Calculated properties

* clean InP(110) slab, surface P atom (bonded to H and 3 In; 0.4 Å below the adsorbate-free surface's top heavy atom) beside the adsorbed product of the step H2O → OH* + H* (H2O dissociates at a bond to H), areal coverage of 0.68 per square nanometer: r2SCAN+rVV10 (remark: the product may have lower forms) length of the P–H bond 1.42 angstrom, shortest P–In bond length 2.53 angstrom, P-In bond length (max) 2.66 angstrom